Computed values

Ca2Mg3Si in R-3m, Al(Si) defect, 1/4 substitution | DFT-PBE | DOS within ~0.4 eV of EF 0.631 states/eV per atom